According to HSE12s, LaZrCo2 (P4/mmm) (remark: doubtful) has a mean magnitude of the group velocity on the Fermi surface of 4.885 10⁵ m/s.

At the MS2 level, KSrP (F-43m) (remark: doubtful) shows a harmonic mean of the directional hole effective masses of 1.492 m₀.

At the MS2 level, TaTiW2 (Imm2, no. 44) shows a heat of formation of -0.05 eV/atom.

At the DFT (PBEsol) level, Cd5HgS6 (P31m, no. 157) (on the lattice of Cd5HgSe6) shows a calculated Eg^dir of 0.529 eV.